Calculated properties

1. AuTi₄C₂As (P-6m2): HSE06 density of states within about 0.2 eV of the Fermi level 0.535 states/eV per atom
2. GaBa₂Se(1 0 0) surface (Cmcm), 9.4 Å film: PET-OMAD-S (machine-learned potential) surface energy 0.5 J/m²
3. Al₂Ge₂O₇(0 0 1) surface (C2/c), 9.1 Å film: PBEsol electron affinity 4.7 eV
4. Ba2TiO4 (P21/c), Si substituting for Ti, 1 in 4: MACE-MPA-0 (machine-learned potential) substitution energy 0.5 eV
5. In₂AgNi₃ (P-6m2), neutral Ag-on-Ni antisite, 36-atom cell: r2SCAN mean outward shift of the defect site's first shell of neighbours 0.084 Å, largest shift of a host atom 0.156 Å
6. Zr3Ni8Al (Cm), neutral Zr vacancy (next to 3 Al, 12 Ni and 1 Zr), 36-atom cell, from the pure elements: PBEsol defect formation energy 2.1 eV
7. NiPt₂Hf (P4/mmm), Au substituting for Ni, 12.5% Au: r2SCAN lattice constant a 3.955 Å, lattice constant c 3.901 Å, mean distance from the doped site to its 12 nearest neighbours 2.836 Å, change in volume per atom 1.523 %
8. AlAg₆(11-20) surface (R-3), 11.3 Å film: r2SCAN work function 4.1 eV